DFT results

Crystal  Space group  System  Theory  Result
pseudowollastonite-type SrSiO$_3$  -  H$_{O}$ defect (site 4 of 5), 1 in 18  DFT (r2SCAN)  unit-cell edge length a 12.33 Å; lattice parameter b 7.172 Å; c-axis length 11.01 Å; average distance from the dopant site to its nearest neighbor 1.510 Å; relative change in mean atomic volume 1.479 %
La$_2$Pd$_3$ZnSn$_4$  C222  -  DFT (PBEsol)  unit-cell edge length a 6.353 Å; lattice parameter b 6.365 Å; c-axis length 10.96 Å
LaAu$_4$ZnAl$_2$  R$\bar{3}$m  Cu$_{Zn}$ defect, 1 in 4  DFT (r2SCAN)  unit-cell edge length a 4.400 Å; c-axis length 27.49 Å; ⟨d⟩ from the doped site to its 8 NNs 2.683 Å; relative change in mean atomic volume -0.429 %
Ag$_2$HPS$_4$  P1  As$_{P}$ defect, 1 in 4  DFT (r2SCAN)  unit-cell edge length a 5.575 Å; lattice parameter b 5.628 Å; c-axis length 6.338 Å; ⟨d⟩ from the doped site to its 4 NNs 2.200 Å; relative change in mean atomic volume 1.175 %